{"formula": "RbNa2YI6", "sg": "C2", "xc": "r2SCAN+rVV10", "Y–I nearest-neighbor distance [Å]": 3.03, "Na–I nearest-neighbor distance [Å]": 3.15, "Rb–I nearest-neighbor distance [Å]": 3.49}
{"formula": "ReGaGe", "sg": "I4mm", "xc": "DFT (r2SCAN)", "occupation n_4s per Ge atom": 1.2, "germanium 4s band centre (filled states only, valence band top at zero) [eV]": -9.25, "occupation n_4p per Ge atom": 2.6, "germanium 4p band centre (filled states only, valence band top at zero) [eV]": -4.75}
{"formula": "half-Heusler MnPdTe", "xc": "DFT (r2SCAN)", "Drude plasma frequency [eV]": 0.40, "square root of the mean-square Fermi velocity [×10⁵ m/s]": 2.62, "ρλ [×10⁻¹⁶ Ω m²]": 872}
{"formula": "Nb12Ga3Si", "sg": "Pmmm", "xc": "DFT (r2SCAN)", "N(EF) [per eV per atom]": 1.42}
{"formula": "YAu4Zn", "sg": "C2/m", "xc": "DFT (r2SCAN)", "ρλ product along the least favorable axis [×10⁻¹⁶ Ω m²]": 21.1}
{"formula": "Na3CuCl6", "sg": "R-3m", "xc": "r2SCAN+rVV10", "volume per atom [Å^3/atom]": 24.7}
{"formula": "Y2V2Ge2C", "sg": "I4/mmm", "xc": "DFT (r2SCAN)", "rigidity modulus [GPa]": 80.5, "E [GPa]": 194, "Poisson's ratio (μ)": 0.20, "ρ_calc [g/cm^3]": 5.90, "B [GPa]": 108, "A^U": 0.29}
{"formula": "Y2PdAg", "sg": "P4/mmm", "xc": "DFT (r2SCAN)", "real permittivity ε′ at 633 nm": -3.2, "imaginary relative permittivity (2nk) at 633 nm": 7.8}